Computed values

crystal  space group  system  theory  remark  isotropic ⁷³Ge hyperfine constant [MHz]  b(⁷³Ge) (hyperfine tensor with A∥ = a + 2b) [MHz]
diamond-cubic Ge  Fd-3m  point defect Cr(Ge), at the measured lattice, charge -1, spin 3/2, about C3v symmetry, nucleus: Ge with 3 Ge at 2.42 to 2.46 Å and 1 Cr at 2.46 Å, 2.46 Å from the atom with the most spin, mean of 3 alike  DD-PBE0 on HSE06 geometries  may be spin-contaminated; sensitive to the k-mesh; the isotropic part lacks core polarization  23.1  1.75